Simulation summary

* orthorhombic DyHf₂Zr (Pmm2, no. 25), [010]–[100] shear strain: +4.5%: GGA-PBEsol density of states within about 0.2 eV of the Fermi level 2.778 states/eV per atom, mean Fermi velocity 0.980 10⁵ m/s, spin polarisation near the Fermi level -67.50 %, largest spin moment on one atom 4.722 μB, energy relative to the unstrained cell 22.89 meV/atom, shear stress 1.733 GPa